Calculated properties

r2SCAN on HSE06 geometries predicts that a nearest-neighbor Ca(Ga)–Zn(Ga) pair in wurtzite gallium nitride (P6₃mc, No. 186) (charge -1, spin 1/2, about Cs symmetry, nucleus: Ga with 4 N at 1.92 to 1.94 Å, 1.92 Å from the atom with the most spin, mean of 2 alike) (remark: the isotropic part lacks core polarization; in a test radical the isotropic part was over 25% off the all-electron value) has an isotropic ⁶⁹Ga hyperfine coupling a of -91.8 MHz and an axial ⁶⁹Ga hyperfine coupling b (A∥ = a + 2b) of 1.52 MHz.